First-principles data

formula	space group	system	theory	remark	result
gas-phase oxidative addition Ir(C2H4)(acac) + H2O → IrH(C2H4)(acac)(OH)	-	acac: acetylacetonate	ωB97X-D3(BJ)	-	activation entropy at 298 K and 1 bar (from separated reactants, singlet path) -157.7 J/(mol K); zero-point contribution to the activation enthalpy (from separated reactants, singlet path) 1.9 kJ/mol
clean W(110)	-	N atom (in C4H12N2Sn; bonded to 2 C and Sn) of reacted Sn(NMe2)4 (split into C4H12N2Sn (on W) and 2 × C2H6N (on W)), 0.88 nm⁻² coverage	r²SCAN ΔSCF on r²SCAN+rVV10 geometries	its lab check passed, but had no case like this; other products may be lower; the hole is probably overscreened in this small cell; a charge-transfer final state, so the main line may lie higher	core-level N 1s binding energy (from the Fermi level, calibrated to one measured line) 397.90 eV
free-standing (001) slab of polar orthorhombic (Pca21) HfO2 with 4 cation layers	-	c as the polar axis, uptake of 2 H2O per surface in a 26 Å² cell	r²SCAN+rVV10	not checked against measurements	energy of the crystal that it was cut from relative to the bulk monoclinic (P21/c) phase 44.8 meV per cation
CHC adsorbed on the Ru(0001) surface precovered with 11.8 × 10^14 O atoms/cm²	-	1.02 nm² surface supercell	RPBE//rev-vdW-DF2	the same calculation in rev-vdW-DF2 missed its lab check on clean surfaces	formation energy (against CH4(g) and H2(g)) 4.47 eV; change in adsorption energy from the clean surface (positive if weaker) 1.89 eV
the gas-phase dissociative electron attachment e⁻ + Co(NMe2)2 → Co(NMe2) + NMe2⁻	-	-	PBE0-D3(BJ)//ωB97X-D3(BJ)	not checked against measurements; a ground state's spin is unsure; an electronic state is unsure	thermochemical threshold energy at 0 K 2.55 eV
the reaction CF3C(O)2CHC(CF3)O* → hfac* + O* on Rh(111)	-	hfac: hexafluoroacetylacetonate	optB88-vdW//rev-vdW-DF2	the same calculation in rev-vdW-DF2 missed its lab check	activation barrier from the adsorbed reactant 0.29 eV
Ge substituting for W in amorphous W2N	-	averaged over sites	r2SCAN	not checked against measurements; a learned potential made the glass; some hops end in hardly any well; only 1 site gave a value; sites were chosen for an easy hop of the host's atom	barrier to hop into a neighbouring W vacancy 2.49 eV; activation energy of the vacancy hop relative to W's own (barrier difference less binding) -0.67 eV
diamond-cubic Ge	Fd-3m	Co on Ge's site, in its lowest form at each charge	HSEsol	-	lowest principal value of the elastic dipole (positive if it expands the crystal) (charge 0) -4.3 eV; middle principal value of the elastic dipole (positive if it expands the crystal) (charge 0) -4.3 eV; highest principal value of the elastic dipole (positive if it expands the crystal) (charge 0) 2.6 eV
the reaction SiCl2OC(CH3)(CHC(CH3)(O))* → acac* + SiCl2* on Co/Si-terminated CoSi(100)	-	acac: acetylacetonate	harmonic transition-state theory on rev-vdW-DF2	this method missed its lab check on barriers	log10 of the forward rate constant in s⁻¹ (200 °C) 6.7; log10 of the forward rate constant in s⁻¹ (300 °C) 7.8; log10 of the forward rate constant in s⁻¹ (400 °C) 8.7; log10 of the backward rate constant in s⁻¹ (300 °C, per site at unit coverages) 12.4
fcc Cu Σ9 (221)[1-10] symmetrical tilt grain boundary with Se impurity	-	solute coverage of one atom per 0.77 nm²	PBEsol	only its sign in r2SCAN was checked against measurements	Rice-Wang change in the work of separation per solute atom (negative if embrittling) (solute at its most stable site on either fracture surface) -1.87 eV
the gas-phase ion-pair formation e⁻ + ZrF2(NH2) → ZrF(NH2)⁺ + F⁻ + e⁻	-	-	r²SCAN-D4//ωB97X-D3(BJ)	not checked against measurements	thermochemical threshold energy at 0 K 10.18 eV
monoclinic ZrO2 (P21/c) alloyed with Ge at 12.5% of the metal sites	-	cell and ions relaxed to zero stress, single Zr28Ge4O64 SQS cell	HSE06	the monoclinic phase is strongly distorted	mean static permittivity (at fixed strain) 20.0; lowest principal static permittivity (at fixed strain) 16.3; middle principal static permittivity (at fixed strain) 20.7; highest principal static permittivity (at fixed strain) 22.9
an isolated pair of neutral Mg and As atoms	-	lowest electronic state found, relative to the separate atoms	scalar-relativistic LDA	not checked against measurements	interaction energy (0.5 Å apart) 793.6 eV; interaction energy (0.6 Å apart) 465.1 eV; interaction energy (0.7 Å apart) 272.6 eV; interaction energy (0.8 Å apart) 161.5 eV; interaction energy (0.9 Å apart) 99.24 eV; interaction energy (1 Å apart) 63.65 eV
interstitial F in amorphous In-Ga oxide (In:Ga = 2:1)	-	at a site where it rests at charge -1 as a fluoride ion, with F bonded to Ga at 1.87 Å, In at 2.24 Å, Fermi level at the conduction band minimum, against ½F2	HISS	a learned potential made the glass; not checked against measurements; one site in one model	formation energy (charge -1) -3.48 eV
gaseous Ca(allyl)⁻	-	singlet, anion of: (allyl)calcium	ωB97X-D3(BJ)	-	Hirshfeld charge on the Ca atom -0.42 e; Hirshfeld charge on the allyl ligand -0.58 e
MoF3 on the Si-terminated (110) surface of Mo3Si	-	-	RPBE//rev-vdW-DF2	the same calculation in rev-vdW-DF2 missed its lab check on binding energies	harmonic free energy of adsorption at 10 Pa (200 °C) -1.17 eV; harmonic free energy of adsorption at 10 Pa (300 °C) -0.89 eV; harmonic free energy of adsorption at 10 Pa (400 °C) -0.61 eV